We ran HSE06+D3(BJ) on Rh3P3I5Cl in #157 and found that its calculated smallest direct gap is 0.561 eV. We ran SevenNet-l3i5 (machine-learned potential) on CaZn3SeTe3 in R3m (at 6 GPa) and found that its volume is 27.7 Å³ per atom. When In3BP4 in Amm2 (on the lattice of Ga3BP4) is calculated with HSE06, the calculated smallest direct gap is 0.811 eV. When YLi4Ag in #216 is calculated with HISS, the calculated band gap is 0.00 eV. We ran PET-OMAD-S (machine-learned potential) on Sr3Al2As4 in #12 and found that its bulk modulus is 36 GPa. When LaNi4Al in #65 is calculated with HSE12s+SOC, the density of states within about 0.2 eV of the Fermi level is 0.273 states/eV per atom. When Rb2NiBr5 in #107 is calculated with PBE0 (remark: doubtful: the step to a band edge, which was taken from another method's bands, may not hold here), the calculated band gap is 1.69 eV. When W3Te in #223 (with the lattice vectors of Nb3Te) is calculated with MS-PBEl, the density of states within about 0.2 eV of the Fermi level is 0.669 states/eV per atom.